Simulation summary

titanium diboride [P6/mmm], AlB2-type, uniaxial tension along [2-1-10], other stress components relaxed by DFT-r2SCAN -> distance between the B-B neighbours that the load stretches most (at 0% tensile strain) 1.746 Å, distance between the B-B neighbours that the load stretches most (at 1% tensile strain) 1.758 Å, distance between the B-B neighbours that the load stretches most (at 2.5% tensile strain) 1.777 Å, distance between the B-B neighbours that the load stretches most (at 5% tensile strain) 1.808 Å, distance between the B-B neighbours that the load stretches most (at 7.5% tensile strain) 1.842 Å, distance between the B-B neighbours that the load stretches most (at 10% tensile strain) 1.876 Å